Crystal, Space group, Functional, Atomic volume [A^3/atom]
Sc3Sb2Se, P-3m1, SCAN, 23.6